Simulation summary

With DFT (PBEsol), we obtain for Cu<sub>2</sub>CdTi<sub>6</sub> in Fmmm (remark: doubtful: the cell and its end members may not have kept one structure) a Ti<sub>2</sub>Cd–Ti<sub>2</sub>Cu mixing energy (I4/mmm endmembers as reference) of 50.37 meV per atom.